[HSE06] FrAuCl3 (I4/mmm), Te_{Cl} defect (site 1 of 2), 1 in 24 (remark: doubtful: it includes the strain energy of another functional's geometry): energy of substitution = 2.5 eV